1. K2NaRhF6 (space group Fm-3m): DFT (PBEsol) Poisson's ratio (Hill average) 0.284, longitudinal speed of sound in a polycrystal 4.706 km/s, transverse speed of sound in a polycrystal 2.584 km/s, elastic Debye temperature 351.5 K